RbInTe (Cmcm, no. 63) by r2SCAN+rVV10 => absorption of a small sphere in water (400 to 700 nm) 6.1 μm²/μm³, absorption of a small sphere in water (700 to 1350 nm) 8.5 μm²/μm³